First-principles data

Q: What does HSE give for AuLaS2 (space group P21/c, monoclinic)?
A: The theoretical Eg (direct) is 2.66 eV.

Q: What does HSE give for GeLi2O4Sr (space group Pc, monoclinic)?
A: The theoretical Eg (direct) is 5.36 eV, the theoretical density is 3.57 g/cm^3 and the energy relative to competing phases is 63 meV atom⁻¹.

Q: What does HSE give for Ge2SiO6 (space group P42/mnm)?
A: The theoretical Eg (direct) is 4.81 eV.

Q: What does GGA-PBE give for NaLi(BF4)2 (space group Cm) (no spin)?
A: The theoretical Eg (direct) is 7.87 eV.

Task: estimate the r²SCAN result for CLiNO (space group R3m, rhombohedral).
Answer: theoretical Eg (direct) 5.52 eV

Q: What does HSE give for Se5Te4 (space group P1, triclinic)?
A: The theoretical Eg (direct) is 0.72 eV.

Task: estimate the HSE result for O4RbRe (space group I41/amd, tetragonal).
Answer: theoretical Eg (direct) 5.89 eV

Q: What does r2SCAN+U+rVV10 give for Br9Tl3V2 (space group P63/mmc, hexagonal)?
A: The theoretical Eg (direct) is 1.18 eV.